DFT results

r²SCAN gives rhombohedral Sn<sub>4</sub>P<sub>7</sub>N [R3] (remark: doubtful) a ΔH<sub>f</sub> of 0.07 eV/atom.
r²SCAN gives tetragonal KSr<sub>2</sub>NSe [P4/mmm] a ΔH<sub>f</sub> of -0.99 eV/atom.
MACE-MPA-0 (machine-learned potential) gives monoclinic ordered AgBr<sub>1.5</sub>Cl<sub>0.5</sub> [Pm] (remark: doubtful: it includes the strain energy of another functional's geometry) a ΔH<sub>f</sub> of -0.41 eV/atom.
rVV10 gives monoclinic HfZrSn<sub>2</sub>S<sub>8</sub> [Cm] a ΔH<sub>f</sub> of -1.09 eV/atom.
optB88-vdW gives K2MoOF5 [I4mm] a ΔH<sub>f</sub> of -2.94 eV/atom.
DFT-LDA gives orthorhombic Cs<sub>3</sub>Br<sub>2</sub>Cl [Cmcm] (remark: doubtful: it includes the strain energy of another functional's geometry) a ΔH<sub>f</sub> of -2.03 eV/atom.
r²SCAN predicts that Ta3Nb2Rh [P4/mmm] has a ΔH<sub>f</sub> of -0.20 eV/atom.
HSE gives tetragonal AlRuAs [P4/nmm] a ΔH<sub>f</sub> of -0.53 eV/atom.
vdW-DF gives tetragonal NbPt<sub>2</sub> [I4/mmm] a ΔH<sub>f</sub> of -0.69 eV/atom.
r²SCAN gives TiRuGe [P-6m2] a ΔH<sub>f</sub> of -0.52 eV/atom.
WC gives rhombohedral Sr<sub>2</sub>HgO<sub>3</sub> [R-3m] a ΔH<sub>f</sub> of -2.17 eV/atom.
GGA-PBEsol gives tetragonal Ba<sub>4</sub>AsTe<sub>2</sub>I [I4/mmm] a ΔH<sub>f</sub> of -1.65 eV/atom.
MS-B86bl predicts that TiTaNbC3 [P-3m1] has a ΔH<sub>f</sub> of -0.72 eV/atom.
GGA-PBEsol gives hexagonal ScZrNi<sub>4</sub>Ga<sub>2</sub> [P-6m2] a ΔH<sub>f</sub> of -0.61 eV/atom.
PET-OMAD-S (machine-learned potential) gives tetragonal NaCaP [P4/nmm] a ΔH<sub>f</sub> of -0.71 eV/atom.
WC gives tetragonal Ag<sub>2</sub>TlBSe<sub>4</sub> [I-4] (remark: doubtful: it includes the strain energy of another functional's geometry) a ΔH<sub>f</sub> of -0.10 eV/atom.